First-principles data

Calculations on AlPd3Ag5 [No. 44] with LAK (remark: doubtful: it includes the strain energy of another functional's geometry) yield an energy of mixing ΔE_mix (reference states: Pd8Al and Ag8Al, both in space group I4/mmm) of -83.17 meV atom⁻¹.